DFT results

HSE06 hybrid DFT predicts that oxygen vacancy near the a-SiO2/a-InGaZnO4 interface (6.4 Å into the amorphous InGaZnO4 from interface 1) (remark: one site in one model; one charge is only metastable; the glass itself may hold the carrier; the defect moves or rebonds away from this site; a lower structure may be missing; this method missed its lab check) has a transition level above valence band of amorphous InGaZnO4 (+2/0) of 3.17 eV.